{"formula": "ordered Hf₀.₇₅Zr₀.₂₅O₂", "sg": "Amm2", "xc": "GGA-PBEsol", "energy of formation [eV per atom]": -3.5}